Formula  System  Functional  Remark  QCC C_Q for Zn-67 [MHz]  Electric-field-gradient (EFG) asymmetry η
a-InGaZnO₄ (low density, 4.75 g/cc)  Zn atom (neighbours O at 1.85 and 1.96 Å; H at 1.55 Å; nearest metal In at 3.24 Å; 1.55 Å from the defect) at interstitial H (charge -1; as H on metal; nearest metals Zn at 1.6 Å, In at 2.5 Å, Zn at 2.7 Å, Zn at 3.0 Å and In at 3.1 Å)  LAK on r2SCAN geometries  such values missed their lab check; a learned potential made the glass; usually not the lowest form at this charge; includes a lasting rearrangement of the glass  53.6  0.61